hydroxylated α-Al2O3(0001), with 15.3 bridging OH per nm², band of the bend of OH bonded to two Al (mixed with the Al-O stretch of O bonded to two Al and Zn; the 3rd highest in wavenumber of 4 such; 4 modes per cell) at the reacting site after the step O-SiMe3* + ZnEt2 → O-ZnEt* + SiMe3Et (earlier: SiMe3(NMe2) binds at O-H and loses NMe2 as HNMe2), 1.4 nm² cell
functional: r²SCAN+rVV10
remark: such values missed their lab check in r2SCAN+rVV10; the product may have lower forms; less sure, as it couples to atoms that were held
ω_harm (intensity-weighted mean): 811 cm⁻¹
ω_harm (D in place of H): 713 cm⁻¹

Ge(100)-(2×1)-H phase with all dimers doubly occupied as H–Ge–Ge–H, band of the antisymmetric C-H stretch of CH3 bonded to C (2 modes per cell) at the reacting site after the step Ge-H* + Hf(NEtMe)4 → Ge-NEtMe* + HfH(NEtMe)3, 1.3 nm² per periodic cell
functional: rev-vdW-DF2
remark: the product may have lower forms
ω_harm (intensity-weighted mean): 3012 cm⁻¹

α-cristobalite SiO₂(101) surface with 4.9 single silanol groups per nm², band of the O-H stretch of hydrogen-bonded OH bonded to Si (one mode per cell) at the reacting site after the step Ta-O-H* + HfCl4 → Ta-O-HfCl3* + HCl (earlier: TaCl5 binds at O-H and loses Cl as HCl, then H2O replaces the grafted group's Cl with OH, releasing HCl (four times)), 1.6 nm² per periodic cell
functional: r²SCAN+rVV10
remark: such values missed their lab check in r2SCAN+rVV10; the product may have lower forms
vibrational frequency in the harmonic approximation: 3489 cm⁻¹
ω_harm (D in place of H): 2545 cm⁻¹

clean Ir(111) surface, band of the symmetric C-H stretch of CH3 bonded to C (2 modes per cell) at the reacting site after the step ZnEt* → Zn* + Et* (earlier: ZnEt2 dissociates at its bond to Et), 1.0 nm² per periodic cell
functional: r²SCAN+rVV10
remark: such values missed their lab check in r2SCAN+rVV10; noisy force constants; the product may have lower forms
ω_harm (intensity-weighted mean): 2951 cm⁻¹
anharmonic wavenumber estimated from a Morse potential: 2815 cm⁻¹
ω_harm (D in place of H): 2119 cm⁻¹

hydroxylated monoclinic HfO₂(-111) slab carrying 2.3 bridging and 2.3 terminal OH groups per square nanometer, band of the antisymmetric C-H stretch of CH2 bonded to C and Ga (mixed with the antisymmetric C-H stretch of CH3 bonded to C; one mode per cell) at the reacting site after the step O-H* + GaEt3 → O-GaEt2* + C2H6, 1.3 nm² per periodic cell
functional: GGA-PBEsol
remark: such values missed their lab check in r2SCAN+rVV10; the product may have lower forms
vibrational frequency in the harmonic approximation: 2983 cm⁻¹

clean Ru(0001) surface, band of the symmetric C-H stretch of CH3 bonded to N (4 modes per cell) at the reacting site after the step Ti(NMe2)4 → Ti(NMe2)3* + NMe2*, 1.0 nm² per periodic cell
functional: r²SCAN+rVV10
remark: such values missed their lab check in r2SCAN+rVV10; the product may have lower forms
ω_harm (intensity-weighted mean): 2915 cm⁻¹
anharmonic wavenumber estimated from a Morse potential: 2781 cm⁻¹
ω_harm (D in place of H): 2092 cm⁻¹

4H-SiC (P63mc), Mg on Si's site next to interstitial F, 4H polytype, charge -1, C1 but nearly Cs symmetry, local vibrational mode: the 3rd highest of 6 found about its light atoms, mostly of atoms other than the defect's F and Mg
functional: HSE06 at r²SCAN's lattice
remark: the structure changed as it relaxed; further local modes may be missing; may lie within the host's longitudinal optical band
vibrational frequency in the harmonic approximation: 985 cm⁻¹

clean Mo(110) surface, loss peak (mostly the antisymmetric C-H stretch of CH3 bonded to N) in the infrared difference spectrum (after less before, reacting groups only, field normal to the surface, 20 cm-1 line width) of the step NMe2* → NMe* + CH3* (earlier: NMe2 is adsorbed alone), 1.1 nm² per periodic cell
functional: r²SCAN+rVV10
remark: such values missed their lab check in r2SCAN+rVV10; the product may have lower forms
vibrational frequency in the harmonic approximation: 3029 cm⁻¹

amorphous InGaZnO₄ slab bearing 6.9 OH per square nanometer of surface, band of the rock of CH3 bonded to Si (the 3rd highest in wavenumber of 3 such; one mode per cell) at the reacting site after the step O-H* + SiMe3(NMe2) → O-SiMe3* + HNMe2, 1.2 nm² per periodic cell
functional: GGA-PBEsol
remark: such values missed their lab check in r2SCAN+rVV10; one small patch, and a learned potential made the glass; the product may have lower forms
vibrational frequency in the harmonic approximation: 632 cm⁻¹

wurtzite GaN, complex formed by an aluminum-for-gallium substitution and beryllium at an interstitial site, charge +2, Cs symmetry, local vibrational mode: the 2nd highest of 10 found about its light atoms
functional: r2SCAN meta-GGA
remark: further local modes may be missing
vibrational frequency in the harmonic approximation: 826 cm⁻¹

zincblende AlAs, complex formed by a carbon-for-arsenic substitution and hydrogen at an interstitial site, charge 0, C3v symmetry, local vibrational mode: the 6th highest of 9, mostly of atoms other than the defect's H and C, 2-fold degenerate, in a phonon gap
functional: r2SCAN meta-GGA
remark: its lab check passed, but had no case like this
vibrational frequency in the harmonic approximation: 308 cm⁻¹
harmonic wavenumber with deuterium substituted for the hydrogen atom of the defect: 301 cm⁻¹

β-Si3N4(0001) with 6.0 NH2 and 6.0 NH per nm², band of the wag of NH2 bonded to Hf and Si (mixed with the twist of NH2 bonded to Hf and Si; the higher in wavenumber of 2 such; one mode per cell) at the reacting site after the step N-HfCl2(NH2)* + NH3 → N-HfCl(NH2)2* + HCl (earlier: HfCl4 binds at N-H and loses Cl as HCl, then NH3 replaces the grafted group's Cl with NH2, releasing HCl), 1.5 nm² cell
functional: rev-vdW-DF2
remark: such values missed their lab check in r2SCAN+rVV10; the product may have lower forms
vibrational frequency in the harmonic approximation: 957 cm⁻¹

zinc-blende InP (F-43m), interstitial P, charge -1, C2 symmetry, local vibrational mode: the 2nd highest of 4 found about its light atoms
functional: PBEsol at r²SCAN's lattice
remark: may depend on the cell's size and k-points
vibrational frequency in the harmonic approximation: 369 cm⁻¹

silicon (001) (clean, 2x1 reconstruction), band of the Ge-H stretch of GeH bonded to Ge and two Si (one mode per cell) at the reacting site after the step SiHCl3(g) → SiCl3* + H* (at the two atoms of one dimer (bare Ge and bare Ge)), 2.4 nm² per periodic cell
functional: GGA-PBEsol
remark: the product may have lower forms
vibrational frequency in the harmonic approximation: 2011 cm⁻¹

2H-MoS₂ (No. 194), complex formed by a fluorine-for-sulfur substitution and an oxygen-for-sulfur substitution, 2H polytype, at the measured lattice, charge +1, C3v symmetry, local vibrational mode: the 2nd highest of 3, 2-fold degenerate
functional: RPBE
vibrational frequency in the harmonic approximation: 499 cm⁻¹

bixbyite In2O3 (Ia-3), Si on In's site next to interstitial O, charge -1, C1 symmetry, local vibrational mode: the highest of 6 found about its light atoms, mainly a stretch of Si-O
functional: PBEsol at r²SCAN's lattice
remark: its lab check passed, but had no case like this; further local modes may be missing
vibrational frequency in the harmonic approximation: 929 cm⁻¹

cubic Sc₂O₃, complex formed by a fluorine-for-oxygen substitution and hydrogen at an interstitial site, charge -1, C1 symmetry, local vibrational mode: the 3rd highest of 3
functional: r2SCAN meta-GGA
vibrational frequency in the harmonic approximation: 933 cm⁻¹
ω_harm (80-site cell, 1 k-point): 912 cm⁻¹

rhombohedral perovskite LaAlO₃, complex formed by a magnesium-for-aluminum substitution and hydrogen at an interstitial site, charge -2, C1 symmetry, local vibrational mode: the highest of 3
functional: r2SCAN meta-GGA
remark: may depend on the cell's size and k-points
vibrational frequency in the harmonic approximation: 1846 cm⁻¹
harmonic wavenumber with deuterium substituted for the hydrogen atom of the defect: 1312 cm⁻¹

wurtzite AlN, complex formed by a boron-for-aluminum substitution and a silicon-for-aluminum substitution, charge +1, C1 symmetry, local vibrational mode: the highest of 4
functional: HSE06 at r²SCAN's lattice
remark: may lie within the host's longitudinal optical band
vibrational frequency in the harmonic approximation: 951 cm⁻¹